Computed values

r²SCAN ΔSCF on r²SCAN+rVV10 geometries run on clean monoclinic HfO2(-111) surface, I atom (in I3Si; bonded to Si) of reacted SiI4 (split into I3Si (on Hf and O) and I (on Hf)), areal coverage of 0.76 per square nanometer (remark: its lab check passed, but had no case like this; other products may be lower) finished: BE(I 3d5/2) relative to E_vac of the surface prior to adsorption (single-line experimental calibration) = 625.93 eV
PBEsol ΔSCF on r²SCAN+rVV10 geometries run on adsorbate-free In2O3(111) in the bixbyite structure, I atom (bonded to 2 In of the surface) of reacted SiH2I2 (split into H2ISi (on O) and I (on In)), areal coverage of 0.56 per square nanometer (remark: its lab check passed, but had no case like this; other products may be lower) finished: BE(I 3d5/2) relative to E_vac of the surface prior to adsorption (single-line experimental calibration) = 624.62 eV
PBEsol ΔSCF on r²SCAN+rVV10 geometries run on bare α-Al2O3(0001), I atom (bonded to Ti, and to Al of the surface; I-Ti 2.88 Å, I-surface Al 2.61 Å) of intact adsorbed TiI4, coverage 0.73 per nm² (remark: its lab check passed, but had no case like this; partly dissociated, with a bond stretched by over 18%; at best metastable, as a reacted form is lower) finished: BE(I 3d5/2) relative to E_vac of the surface prior to adsorption (single-line experimental calibration) = 625.14 eV
HSE06 ΔSCF on r²SCAN+rVV10 geometries run on Si0.5Ge0.5(100), with OH on each dimer's Si and H on its Ge, on alternate sides of the row, I atom (bonded to Si of the surface) of reacted SiH2I2 (split into H2ISi (on Ge) and I (on Si)), coverage 0.82 per nm² (remark: its lab check passed, but had no case like this; one random arrangement of the alloy; other products may be lower) finished: BE(I 3d5/2) relative to E_vac of the surface prior to adsorption (single-line experimental calibration) = 624.26 eV